First-principles data

According to DFT (PBEsol), the (010) face of Pt6STe5 (space group Cm) (slab thickness = 17.5 Å) has a work function of 4.83 eV.